## amorphous InGaZnO4 (cooled at 270 K/ps), O atom (bonded to 1 In and 3 Zn at 1.97 to 2.12 Å), defect-free, quenched sample 7
LAK on r²SCAN geometries results
remark: such values missed their lab check; a learned potential made the glass
oxygen-17 quadrupolar coupling C_Q: 1.68 MHz